W4MoO12 [I4/mmm], neutral W vacancy, 34-atom cell
functional: DFT (PBEsol)
density of states within about 0.4 eV of the Fermi level: 0.244 states/eV per atom
spin polarisation near the Fermi level: -5.12 %
largest spin moment on one atom: 1.274 μB